Calculated properties

formula & symmetry & theory & result \\
\hline
BaTaNbS6 & P3 & r2SCAN and r2SCAN+rVV10 & n (E ⊥ c) 3.089; refractive index for light polarized along the c axis 2.447 \\
YSi3N5 & P212121 & r2SCAN & refractive index n_a (E ∥ a) 2.197; refractive index for light polarized along the b axis 2.197; refractive index for light polarized along the c axis 2.188 \\